the reaction cyclo[C(CH2CH3)(SiH)CHCHCHCH]* → cyclo[C(CH2CH3)(Si)CHCHCHCH]* + H* on Ni/Si-terminated NiSi(111) by rev-vdW-DF2 (remark: this method missed its lab check; the surface itself rearranges) -> reaction barrier measured from the adsorbed reactant 0.64 eV
Bi solute at the Σ5(310)[001] STGB in fcc Cu, Γ = 1/0.81 atoms/nm² by r²SCAN (remark: only its sign was checked against measurements) -> solute-induced change in the work of separation per solute atom in the Rice-Wang model, lowest-energy site on either fracture surface (negative = embrittling) -1.71 eV, change in work of separation per area, solute in the most favourable surface site on either side of the fracture -0.34 J/m²
L21 AlNi2Zr, J ⟂ [110] within the (001) surface plane, single crystal, Fuchs-Sondheimer-type diffuse surfaces with p = 0 by RPBE + a Boltzmann size-effect model (remark: not checked against measurements; its bulk resistivity comes from a calculation that missed its lab check; the lattice has imaginary phonons at 295 K in one or more functionals) -> ρ(295 K) of a square wire, w = h = 5 nm 80.6 micro-ohm cm, ρ(295 K) of a square wire, w = h = 10 nm 69.2 micro-ohm cm, ρ(295 K) of a square wire, w = h = 20 nm 64.0 micro-ohm cm
protonolysis reaction TaCl5 + CH3CH(CH3)OH → Ta(CH3CH(CH3)O)Cl4 + HCl in the gas phase by transition-state theory with Eckart tunneling on ωB97M-V//ωB97X-D3(BJ) (remark: this method missed its lab check on rates; overstated, as the saddle lies below the reactants) -> log10 k at 100 °C (high-pressure limit, k in cm³ molecule⁻¹ s⁻¹) -12.9, log10 k at 200 °C (high-pressure limit, k in cm³ molecule⁻¹ s⁻¹) -13.4, log10 k at 300 °C (high-pressure limit, k in cm³ molecule⁻¹ s⁻¹) -13.7, log10 k at 400 °C (high-pressure limit, k in cm³ molecule⁻¹ s⁻¹) -13.9
one Pt atom on free-standing monolayer h-BN with a single B vacancy, at 2% biaxial tension by RPBE on r2SCAN+rVV10 geometries (remark: the same calculation in r2SCAN+rVV10 missed its lab check) -> binding energy at the most stable site, relative to the free atom (positive = bound) 6.19 eV, transition-state energy for penetration relative to the free atom -4.99 eV, most favourable site energy, adatom on the perfect sheet taken as zero -5.05 eV, energy change from an adatom on the pristine sheet to the transition state for crossing the sheet -3.85 eV
a-GaZnO (Ga:Zn = 1:1), Ga atom (bonded to 4 O at 1.85 to 1.94 Å), quenched, defect-free, sample ID 1 by HSE06 on r2SCAN geometries (remark: such values missed their lab check; a learned potential made the glass) -> ⁷¹Ga NMR quadrupolar coupling parameter C_Q 21.1 MHz
reaction Mo((CH3)3CN)2(CH3NCH2)(N(CH3)2)* → Mo((CH3)3CN)2(N(CH3)2)* + CH3NCH2* on Mo(110) by rev-vdW-DF2 (remark: this method missed its lab check; the barrier may be too low, as DFT didn't follow the whole path) -> reaction barrier measured from the adsorbed reactant 0.48 eV
Si44N62H26 model of a-SiN:H with 20% hydrogen content, one H2 molecule by r2SCAN+rVV10 (remark: not checked against measurements; the glass is a bond-switching model) -> solution energy E_sol at the lowest-energy site (gas-phase reference, negative = bound, median over 5 simulation cells) -0.07 eV, energy of solution from the free gas into the most stable site, zero-point energy included (negative if bound, median of 5 simulation cells) 0.02 eV
dissociation of adsorbed Al(CH3CH(CH2)CH3)2Cl into adsorbed Al(CH3CH(CH2)CH3)2 and Cl on Al-terminated Al3Ta(110) by optB88-vdW//rev-vdW-DF2 (remark: the same calculation in rev-vdW-DF2 missed its lab check; a pose with a barely broken bond is lower) -> reaction barrier measured from the adsorbed reactant 0.37 eV
bare Cu(111) versus methylated amorphous SiO2 (a model of SiOCH), with 2.8 Si-CH3 and 1.4 OH per nm², initial uptake of trihydrido(trimethylamine)aluminium with no inhibitor, precursor at 10 Pa by transition-state theory on rev-vdW-DF2//r2SCAN+rVV10 (no better than guessing on published processes) (remark: this method missed its lab check on sticking probabilities; first steps on ideal surfaces, not a film's selectivity; one patch of a glass that a learned potential made; the slab may have a lower form; this approach missed its lab check on selectivity; uptake on Cu(111) may be too high) -> log10 of the uptake rate ratio of Cu(111) to SiOCH at 150 °C 2.3, log10 of the uptake rate ratio of Cu(111) to SiOCH at 250 °C 2.8, log10 of the uptake rate ratio of Cu(111) to SiOCH at 350 °C 3.1
wz-Al0.83Sc0.17N with a cation-site Y concentration of 2.08%, cell relaxed to zero stress, single Al39Sc8YN48 SQS, all units switched together via the layered hexagonal phase by r2SCAN+rVV10 -> average volume per cation in the transition-state structure 21.07 Å³, c/a at the transition state 1.291, calculated band-gap energy (at the transition state) 2.64 eV
Si46N32C26H28 model of a-SiCN:H at 21 at% H, one triplet O2 molecule by transition-state theory on PBE0-D3(BJ) on r2SCAN+rVV10 geometries (remark: not checked against measurements; the glass is a bond-switching model; the search can miss sites where the gas takes an electron or reacts; for the intact gas, which may also react with the glass; may be too low, as a cell with no path isn't counted; uncertain by an order of magnitude or more; a real film may be far more permeable; in some cells another electronic state may be lower) -> log10 P (P in mol m⁻¹ s⁻¹ Pa⁻¹, dilute gas, 25 °C, median of 3 cells) -38.0, log10 P (P in mol m⁻¹ s⁻¹ Pa⁻¹, dilute gas, 200 °C, median of 3 cells) -29.6, log10 P (P in mol m⁻¹ s⁻¹ Pa⁻¹, dilute gas, 400 °C, median of 3 cells) -25.3
wurtzite Al0.75Sc0.25N with As on 2.08% of the anion sites, stress-free, one quasi-random Al36Sc12N47As cell by r2SCAN+rVV10 -> volume per cation site 22.79 Å³, ratio of the c to the a lattice parameter 1.545, mean u parameter 0.3925
gas-phase dissociative ionization e⁻ + Se(OEt)2 → Se(OEt)⁺ + OEt + 2 e⁻ by PBE0-D3(BJ)//ωB97X-D3(BJ) (remark: not checked against measurements; a structure keeps a stray imaginary mode) -> 0 K thermochemical threshold energy 10.74 eV
BeO (beryllium oxide) in #186, deformation-type intrinsic stacking fault (I2) on (0001), 2% in-plane biaxial compression by LDA on r2SCAN geometries (remark: not checked against measurements) -> planar fault energy 45.5 mJ/m²
the reaction Ir(acac)(CO)2* → Ir(acac)(CO)* + CO* on Ir(211), acac: acetylacetonate by r2SCAN+rVV10//rev-vdW-DF2 (remark: this method puts whole depositions too far uphill) -> reaction energy for separately adsorbed reactants and products -0.63 eV
a-In–Ga–Zn–O with cation ratio In:Ga:Zn = 1:4:1, O atom (bonded to 3 Ga at 1.82 to 2.11 Å), quenched, defect-free, sample ID 2 by LAK on r2SCAN geometries (remark: such values missed their lab check; a learned potential made the glass) -> ¹⁷O quadrupolar coupling constant C_Q 5.61 MHz
a 6-atom Cu cluster on bare TiN(111), ending in Ti, unreacted with the surface by RPBE (remark: the same calculation in r2SCAN+rVV10 missed its lab check; a larger cell may hold a lower, longer shape; the slab's magnetism may be an artefact) -> energy of the heaped or upright form less the flat-lying form 1.04 eV
W(110) with 0.9 Cl per nm² on its terrace, etch step *WOCl + *Cl → WOCl2(g) (the W is an adatom, and takes Cl from the terrace), 1.13 nm² cell by rev-vdW-DF2//r2SCAN+rVV10 (remark: not checked against measurements; a higher saddle may lie on the way; a lower path may exist) -> activation energy E_a 1.28 eV, reverse activation barrier relative to the adsorbed products 0.26 eV
low quartz (silica), Zn-for-Si substitution (Zn_Si), charge -1, spin 1/2, about C2 symmetry, nucleus: Si with 4 O at 1.60 to 1.61 Å, 4.1 Å from the atom with the most spin, mean of 2 alike by DD-PBE0 on HSE06 geometries -> net spin within the atom's Voronoi cell 0.000 electrons
Sr and Hf co-doped wurtzite GaN (4.17% and 4.17% of cation sites, respectively), zero stress, one Ga44Sr2Hf2N48 special quasirandom structure (SQS) by r2SCAN+rVV10 (remark: not checked against measurements) -> squared thickness-mode coupling factor k_t² 2.6 %
dissociative electron capture by gaseous GaH(PH3) to form the GaH⁻ anion and neutral PH3 by r2SCAN-D4//ωB97X-D3(BJ) (remark: not checked against measurements) -> 0 K thermochemical threshold energy 0.02 eV
the gas-phase dissociation c-C4H3F5⁻ (much stretched) → C4H2F5⁻ (SMILES FC1[CH]C(F)(F)C1(F)F) + H, parent molecule: 1,1,2,2,3-pentafluorocyclobutane by ωB97M-V//ωB97X-D3(BJ) (remark: not checked against measurements; the ion is at best metastable) -> E_diss at 0 K 1.31 eV
one N atom replacing one O atom in amorphous In-Ga-Zn oxide (In:Ga:Zn atomic ratio 2:1:1), O site, originally CN = 3 with r(O–Ga) = 1.83, 1.88 Å and r(O–In) = 2.12 Å by HISS (remark: a learned potential made the glass; not checked against measurements, and a related check on crystals missed; one site in one model) -> E_c − ε(+1/-1) 1.07 eV, ε(+1/-1) − E_v 2.16 eV